Calculated properties

crystal; case; theory; length of the new H-N bond in the product [Å]
bare (100) face of TiN; reaction benzotriazole → C6H4N3* + H* (by N-H scission, with the H going to the surface's N), 1.16 nm² periodic slab model; r2SCAN+rVV10; 1.04